Calculated properties

At the DFT (r2SCAN) level, the thallium strontium calcium fluoride Tl$_{2}$SrCaF$_{6}$ [No. 14] shows a mean Bader charge on thallium atoms of 0.86 e, a mean Bader charge on strontium atoms of 1.70 e, a mean Bader charge on calcium atoms of 1.67 e and a mean Bader charge on fluorine atoms of -0.85 e.